Simulation summary

We ran DFT (r2SCAN) on a neutral lanthanum monovacancy (VLa) in LaAg3Zn2 (P6/mmm) (36-atom cell) and found that its DOS within ~0.4 eV of EF is 0.510 states/eV per atom.

When hafnium incorporated on the titanium sublattice (HfTi) in ZrTiTa2N4 (Pmm2) (1 in 4) is calculated with optB88-vdW, the DOS within ~0.4 eV of EF is 0.362 states/eV per atom.

When Cu substituting for In in D019 Ti3In (P63/mmc) (25% Cu) is calculated with HSE12s, the DOS within ~0.4 eV of EF is 0.916 states/eV per atom.

When gold incorporated on the silicon sublattice (AuSi) in Mn5Si3-type Y5Si3 (1 in 12) is calculated with DFT-PBEsol, the DOS within ~0.4 eV of EF is 0.760 states/eV per atom.

When zinc incorporated on the silver sublattice (ZnAg) in La4Pt3Ag (Pmm2) (1 in 4) is calculated with BEEF-vdW, the DOS within ~0.4 eV of EF is 0.843 states/eV per atom.

We ran DFT (r2SCAN) on Cd substituting for Ca in CaPtSiGe2 (I4mm) (1 in 5) and found that its DOS within ~0.4 eV of EF is 0.303 states/eV per atom.

We ran DFT (r2SCAN) on Cl substituting for B in Sc2Rh4Pt2B (I4/mmm) (1 in 4) and found that its DOS within ~0.4 eV of EF is 0.596 states/eV per atom.

When antimony incorporated on the tin sublattice (SbSn) in Ti3Sn (Pm-3m) (1 in 8) is calculated with r2SCAN+SOC, the DOS within ~0.4 eV of EF is 1.340 states/eV per atom.

When tungsten incorporated on the molybdenum sublattice (WMo) in D019 MoCo3 (16.7% W) is calculated with DFT-PBEsol, the DOS within ~0.4 eV of EF is 0.894 states/eV per atom, the spin polarization near EF is -1.78 %, the net spin magnetization integrated over the cell is 4.661 Bohr magnetons and the maximum local spin moment is 0.325 Bohr magnetons.

When Se substituting for Sb (next to 1 Al and 3 In) in InAl5P4Sb2 (P3m1) (1 in 6) is calculated with MS-B86bl, the DOS within ~0.4 eV of EF is 0.171 states/eV per atom.

When a neutral lanthanum monovacancy (VLa) in LaZnHfAs3 (P21/m) (24-atom cell) is calculated with optB88-vdW, the DOS within ~0.4 eV of EF is 0.326 states/eV per atom.

We ran HISS on calcium incorporated on the lanthanum sublattice (CaLa) in La2Ir4GaSi3 (C222) (1 in 6) and found that its DOS within ~0.4 eV of EF is 0.395 states/eV per atom.

We ran DFT (LDA) on a neutral Sc-on-Ba antisite in BaScP (P4/nmm) (24-atom cell) and found that its DOS within ~0.4 eV of EF is 1.134 states/eV per atom.

We ran hybrid DFT (HSE06) on a neutral Ta vacancy (site 2 of 2) in Ta3WTi2C6 (P-1) (24-atom cell) and found that its DOS within ~0.4 eV of EF is 0.212 states/eV per atom.

We ran hybrid DFT (HSE06) on a neutral N vacancy (next to 2 Hf and 4 Ti) in Hf3ZrTi2N6 (P4/mmm) (48-atom cell) and found that its DOS within ~0.4 eV of EF is 0.320 states/eV per atom.

We ran HSE12s on ZrZnInAl (Pmmm) and found that its DOS within ~0.4 eV of EF is 0.237 states/eV per atom.

We ran r2SCAN+SOC on Pt2B (P63/mmc) and found that its DOS within ~0.4 eV of EF is 0.495 states/eV per atom.

When Ge substituting for Ga in AgCuGa (P-6m2) (1 in 12) is calculated with hybrid DFT (HSE06), the DOS within ~0.4 eV of EF is 0.244 states/eV per atom.

When a neutral Pd vacancy in Co2Pd (P-62m) (36-atom cell) is calculated with DFT (r2SCAN), the DOS within ~0.4 eV of EF is 0.835 states/eV per atom, the spin polarization near EF is -67.37 % and the maximum local spin moment is 2.088 Bohr magnetons.

When Au substituting for Ti in corundum-type Ti2O3 (R-3c) (3.57% Au) is calculated with DFT (r2SCAN) (remark: doubtful: the average over energy may be far from the value at the Fermi level itself, and can even change the other way), the DOS within ~0.4 eV of EF is 0.429 states/eV per atom.

We ran DFT (LDA) on TiMo3Se8 (P-6m2) and found that its DOS within ~0.4 eV of EF is 0.179 states/eV per atom.

We ran r2SCAN+SOC on Ca substituting for Mg in Mg2AuAg (Fm-3m) (1 in 16) and found that its DOS within ~0.4 eV of EF is 0.282 states/eV per atom.

We ran hybrid DFT (HSE06) on Zr substituting for Sc (next to 1 Co and 7 Ir) in Sc3Ir2Co (P-3m1) (16.7% Zr) and found that its DOS within ~0.4 eV of EF is 0.249 states/eV per atom, its net spin magnetization integrated over the cell is 1.534 Bohr magnetons and its maximum local spin moment is 1.664 Bohr magnetons.

We ran DFT-PBEsol on TbGa6 (P4/nbm) and found that its DOS within ~0.4 eV of EF is 1.126 states/eV per atom, its spin polarization near EF is -81.40 % and its maximum local spin moment is 5.856 Bohr magnetons.

When ErPdSb (F-43m) is calculated with DFT-PBEsol, the DOS within ~0.4 eV of EF is 1.843 states/eV per atom, the spin polarization near EF is -83.60 % and the maximum local spin moment is 2.639 Bohr magnetons.

We ran DFT (r2SCAN) on CdSiAs2 (P-4m2) and found that its DOS within ~0.4 eV of EF is 0.113 states/eV per atom.

When La substituting for Sr (14-fold site) in Sr5Al6 (P-6m2) (1 in 20) is calculated with HISS, the DOS within ~0.4 eV of EF is 0.464 states/eV per atom.

We ran DFT-PBEsol on aluminum incorporated on the cobalt sublattice (AlCo) in CoAu2AgIn (P3m1) (1 in 6) and found that its DOS within ~0.4 eV of EF is 0.732 states/eV per atom, its spin polarization near EF is -48.74 % and its maximum local spin moment is 1.332 Bohr magnetons.

When a neutral Pt vacancy (site 4 of 4) in Sc2MnPt9 (P4/mmm) (24-atom cell) is calculated with DFT-PBEsol, the DOS within ~0.4 eV of EF is 0.675 states/eV per atom, the spin polarization near EF is 14.72 %, the net spin magnetization integrated over the cell is 7.739 Bohr magnetons and the maximum local spin moment is 3.824 Bohr magnetons.

When Pt2Cu3 (P42/m) is calculated with r2SCAN+SOC, the DOS within ~0.4 eV of EF is 0.587 states/eV per atom.

When Ge substituting for C (4-fold site) in Zr2Al2Si2C5 (R-3m) (1 in 15) is calculated with DFT (r2SCAN), the DOS within ~0.4 eV of EF is 0.169 states/eV per atom.

When a neutral calcium monovacancy (VCa) (site 2 of 2) in SrCa2LaIr (P4/mmm) (30-atom cell) is calculated with hybrid DFT (HSE06), the DOS within ~0.4 eV of EF is 0.638 states/eV per atom.